Simulation summary

HSE06+D3(BJ) gives C10Br8N2 (space group P21/c) (pressurized to 2 GPa) a volume of 18.1 A^3/atom.

DFT-PBEsol predicts that SrHOBr (space group P63mc) (in the SrHOCl lattice) has an average electron effective mass of 0.34 m0.

DFT-r2SCAN gives Li3CrH6 (space group C2/m) a net magnetic moment μ of 0.30 μB per atom.

DFT-r2SCAN predicts that Mn14CrCo (space group P4/mmm) (at 4 GPa) has a volume of 10.3 A^3/atom.